First-principles data

## amorphous In-Ga-Zn oxide (In:Ga:Zn = 5:1:3), O atom (bonded to 2 In and 2 Zn; 3.68 Å from the defect) (the higher in coupling of 2 such) at interstitial H (charge -1; as a hydroxyl; nearest metals Zn at 2.5 Å, Zn at 2.8 Å, In at 2.8 Å, In at 2.8 Å and Zn at 2.8 Å)
LAK on r2SCAN geometries results
remark: such values missed their lab check; a learned potential made the glass; it may ionize in a larger cell; metals trap two of the electrons, and in HSE06 such forms are almost never as stable as charge +1; includes a lasting rearrangement of the glass; the sign means little, as η is near 1
electric quadrupole coupling constant C_Q of the O-17 nucleus: 2.27 MHz

## amorphous In-Ga-Zn-O (In:Ga:Zn = 3:2:1), O atom (bonded to 3 In and 1 Ga; 2.71 Å from the defect) at an O vacancy holding one H (charge +1; as H on metal; the missing O was bonded to 2 In and 1 Ga; nearest metals In at 1.9 Å, In at 2.1 Å, Ga at 2.7 Å, Ga at 3.1 Å and Ga at 3.4 Å)
r²SCAN results
remark: such values missed their lab check; a learned potential made the glass; the sign means little, as η is near 1
electric quadrupole coupling constant C_Q of the O-17 nucleus: -1.15 MHz
η (EFG): 0.92

## amorphous In-Ga-Zn oxide (In:Ga:Zn = 1:2:1), O atom (bonded to 1 In and 2 Ga at 1.83 to 2.14 Å) (the higher in coupling of 2 such), defect-free, quenched sample 6
r2SCAN with semicore states results
remark: such values missed their lab check; a learned potential made the glass
electric quadrupole coupling constant C_Q of the O-17 nucleus: 4.77 MHz

## non-crystalline Ga2O3, O atom (bonded to 3 Ga at 1.78 to 2.00 Å), pristine, quenched model 8
LAK on r2SCAN geometries results
remark: such values missed their lab check; a learned potential made the glass; the sign means little, as η is near 1
electric quadrupole coupling constant C_Q of the O-17 nucleus: 4.63 MHz

## Ga-Zn-O in the amorphous phase (Ga:Zn at. ratio 1:1), O atom (bonded to 2 Ga and 2 Zn; 2.96 Å from the defect) at an O vacancy holding one H (charge +1; as H on metal; the missing O was bonded to 2 Ga and 1 Zn; nearest metals Ga at 1.8 Å, Zn at 2.0 Å, Ga at 3.1 Å, Ga at 3.5 Å and Zn at 3.6 Å)
HSE06 on r2SCAN geometries results
remark: such values missed their lab check; a learned potential made the glass
electric quadrupole coupling constant C_Q of the O-17 nucleus: -4.15 MHz

## amorphous In-Ga-Zn-O (In:Ga:Zn = 2:3:1), O atom (bonded to 3 In and 1 Ga; 3.12 Å from the defect) at an O vacancy holding one H (charge -1; as H on metal; the missing O was bonded to 1 In, 1 Ga and 1 Zn; nearest metals In at 1.8 Å, Zn at 2.1 Å, Ga at 2.3 Å, In at 3.2 Å and In at 3.3 Å)
LAK on r2SCAN geometries results
remark: such values missed their lab check; a learned potential made the glass; it may ionize in a larger cell; metals trap two of the electrons, and in HSE06 such forms are almost never as stable as charge +1; includes a lasting rearrangement of the glass
electric quadrupole coupling constant C_Q of the O-17 nucleus: 2.59 MHz

## amorphous In-Ga-Zn-O (In:Ga:Zn = 10:1:1), O atom (bonded to 3 In at 2.13 to 2.15 Å), pristine, quenched model 5
LAK on r2SCAN geometries results
remark: such values missed their lab check; a learned potential made the glass
electric quadrupole coupling constant C_Q of the O-17 nucleus: 4.21 MHz

## In-Zn-O in the amorphous phase (In:Zn at. ratio 1:2), O atom (bonded to 1 In and 3 Zn at 1.90 to 2.08 Å), pristine, quenched model 6
r2SCAN with semicore states results
remark: such values missed their lab check; a learned potential made the glass
electric quadrupole coupling constant C_Q of the O-17 nucleus: -2.50 MHz

## Ga-Zn-O in the amorphous phase (Ga:Zn at. ratio 5:1), O atom (bonded to 3 Ga; 2.96 Å from the defect) at an O vacancy holding two H (charge 0; as two H on metals; the missing O was bonded to 3 Ga; nearest metals Ga at 1.7 Å, Ga at 1.9 Å, Ga at 2.0 Å, Ga at 3.2 Å and Zn at 3.2 Å)
HSE06 on r2SCAN geometries results
remark: such values missed their lab check; a learned potential made the glass; includes a lasting rearrangement of the glass
electric quadrupole coupling constant C_Q of the O-17 nucleus: 5.87 MHz

## a-InGaZnO4 at a low density of 5.53 g/cm³, O atom (bonded to 2 In, 1 Ga and 1 Zn; 3.57 Å from the defect) at an O vacancy with one H 3.2 Å away (charge -1; as H on metal; the missing O was bonded to 3 In and 1 Ga; the metals nearest to the vacant site are Zn at 1.4 Å, In at 1.8 Å, In at 2.3 Å, Ga at 3.0 Å and Ga at 3.5 Å)
r²SCAN results
remark: such values missed their lab check; a learned potential made the glass; metals trap two of the electrons, and in HSE06 such forms are almost never as stable as charge +1; includes a lasting rearrangement of the glass
electric quadrupole coupling constant C_Q of the O-17 nucleus: -1.73 MHz
η (EFG): 0.71

## amorphous In-Ga oxide (In:Ga = 2:1), O atom (bonded to 2 In and 2 Ga at 1.88 to 2.41 Å), defect-free, quenched sample 5
r2SCAN with semicore states results
remark: such values missed their lab check; a learned potential made the glass
electric quadrupole coupling constant C_Q of the O-17 nucleus: 2.28 MHz

## amorphous Ga-Zn oxide (Ga:Zn = 2:1), O atom (bonded to 2 Ga and 1 Zn; 3.35 Å from the defect) at interstitial H (charge -1; as a hydroxyl; nearest metals Ga at 2.4 Å, Zn at 2.6 Å, Zn at 2.7 Å, Zn at 3.1 Å and Ga at 3.2 Å)
LAK on r2SCAN geometries results
remark: such values missed their lab check; a learned potential made the glass; metals trap two of the electrons
electric quadrupole coupling constant C_Q of the O-17 nucleus: 5.11 MHz

## amorphous In-Zn oxide (In:Zn = 2:1), O atom (bonded to 3 In and 1 Zn; 3.05 Å from the defect) at interstitial H (charge -1; as a hydroxyl; nearest metals In at 2.4 Å, In at 2.5 Å, In at 2.6 Å, Zn at 2.6 Å and In at 2.9 Å)
LAK on r2SCAN geometries results
remark: such values missed their lab check; a learned potential made the glass; the structure isn't a minimum in HSE06; it may ionize in a larger cell; metals trap two of the electrons, and in HSE06 such forms are almost never as stable as charge +1; includes a lasting rearrangement of the glass
electric quadrupole coupling constant C_Q of the O-17 nucleus: 2.39 MHz

## Ga-Zn-O in the amorphous phase (Ga:Zn at. ratio 1:5), O atom (of a hydroxyl; neighbours Zn at 1.92 Å (which has 4 O), Zn at 2.08 Å (5 O), Zn at 2.09 Å (4 O); H at 1.003 Å; 1.0 Å from the defect) at interstitial H (charge +1; as a hydroxyl; nearest metals Zn at 2.5 Å, Zn at 2.6 Å, Zn at 2.6 Å, Zn at 2.7 Å and Zn at 2.7 Å)
HSE06 on r2SCAN geometries results
remark: such values missed their lab check; a learned potential made the glass; includes a lasting rearrangement of the glass
electric quadrupole coupling constant C_Q of the O-17 nucleus: -4.33 MHz
η (EFG): 0.41

## amorphous In-Ga-Zn-O (In:Ga:Zn = 1:1:2), O atom (bonded to 1 Ga and 3 Zn; 3.07 Å from the defect) at interstitial H (charge -1; as H on metal; nearest metals Zn at 1.7 Å, In at 2.0 Å, In at 2.8 Å, Zn at 3.1 Å and Ga at 3.4 Å)
r²SCAN results
remark: such values missed their lab check; a learned potential made the glass; usually not the lowest form at this charge
electric quadrupole coupling constant C_Q of the O-17 nucleus: 4.67 MHz
η (EFG): 0.89

## amorphous In-Ga-Zn-O (In:Ga:Zn = 1:4:1), O atom (bonded to 1 In and 2 Ga at 1.79 to 2.11 Å), pristine, quenched model 3
r2SCAN with semicore states results
remark: such values missed their lab check; a learned potential made the glass
electric quadrupole coupling constant C_Q of the O-17 nucleus: 4.29 MHz